DFT results

r2SCAN ΔSCF predicts that an O atom (neighbours Ga at 1.85 Å (which has 4 O), Zn at 2.06 Å (5 O), In at 2.18 Å (5 O); 1.74 Å from the defect) at an O vacancy (charge +2; the missing O was bonded to 2 In and 2 Zn; nearest metals In at 2.0 Å, Zn at 2.5 Å, In at 2.6 Å, Zn at 3.1 Å and Zn at 3.3 Å) in low-density non-crystalline InGaZnO₄ (mass density 5.53 g/cm³) (remark: not checked against measurements; a learned potential made the glass; includes a lasting rearrangement of the glass; without the cell's charged background, about 0.2 eV higher per unit of positive charge) has an O 1s core-level binding energy shift relative to the O average in the defect-free film of 0.03 eV.
r2SCAN ΔSCF on r2SCAN+rVV10 geometries predicts that an O atom (in C8H20HfO4; bonded to C and Hf, and to Si of the surface) of reacted Hf(OEt)4 (split into C6H15HfO3 (on O) and C2H5O (on Si)) on amorphous SiO2 with 4.1 OH per nm² (coverage 0.34 per nm²) (remark: not checked against measurements; one small patch, and a learned potential made the glass; the surface is metastable, as it has a lower form; other products may be lower) has a core-level O 1s binding-energy shift (relative to O bonded to C and Hf in gaseous Hf(OEt)4) of 1.76 eV, an initial-state part of the O 1s shift (relative to O bonded to C and Hf in gaseous Hf(OEt)4) of 2.03 eV and a final-state (screening) part of the O 1s shift (relative to O bonded to C and Hf in gaseous Hf(OEt)4) of -0.27 eV.